1. triclinic zinc molybdenum oxide, (010) facet, top layer a half layer of O, then ZnMoO (out of Zn₂MoO₂), a half layer of O and 3 O, from the bulk band edges: r²SCAN conduction band minimum below the vacuum level 3.83 eV
2. divanadium trioxide [C2/c, monoclinic]: r2SCAN+U magnetic moment 0.00 μB per atom
3. MgHgTe2 [I-42d], Li on Mg's site: HSE ε(+1/-1) − E_v 0.33 eV, E_c − ε(+1/-1) 1.30 eV
4. TiSn₃O₈ (titanium tin oxide) [Immm, orthorhombic], N dopant on an O site, 4h position, fractional coordinates 0, 0.2, 0.5, optimal growth conditions for forming this defect: r2SCAN with HSE06 band edges ΔH_f (E_F = E_VBM + E_g/2) 2.73 eV